First-principles data

At the r²SCAN+rVV10 level, an isolated Al adatom on Ru(0001) under 3% biaxial compressive strain shows a shortest interatomic distance to Ru at the top of the lowest hopping barrier of 2.40 Å, a z_TS − z_top(clean) for the lowest-barrier hop of 1.97 Å, a QTAIM (Bader) charge at the saddle point of the lowest-barrier hop of 1.10 e and an unsigned Hirshfeld spin moment of the adatom in the transition state for the easiest hop of 0.00 μ_B.

According to r²SCAN + one-dimensional multiphonon theory with HSE06 coupling, Ti_Si–C_Si in beta-Si3N4 (overall spin moment 1 μB when the defect charge is -1, 0 μB when it is -2, metastable arrangement when it is -2) (remark: it has rearranged away from the named sites; a lower electronic state was found; one vibration describes it poorly; from an extrapolated curve; other routes probably dominate; such values missed their lab check badly, and real capture can be far faster) has a direct non-radiative multiphonon capture cross-section for holes at 300 K, defect initially in charge state -2 of 2.7e-22 cm².